R-3m RbErO2(10-14) on C2/c Nb2O5(111)
functional: r2SCAN+rVV10
interface separation energy: 1.34 J m⁻²
shortest nearest-neighbor distance across the interface: 1.87 Å
interface dipole Δ: -1.68 eV

F-43m GaAs(110) on P63/mmc Al5C3N(0001)
functional: r2SCAN+rVV10
interface separation energy: 0.417 J m⁻²
shortest nearest-neighbor distance across the interface: 2.21 Å
interface dipole Δ: 0.601 eV